(111) body-centered cubic gold surface, film thickness 4.8 Å | PET-OMAD-S (machine-learned potential) | surface energy 1.2 J/m² [expt.: Au (fcc, Fm-3m): mean surface energy = 1.4 J/m²]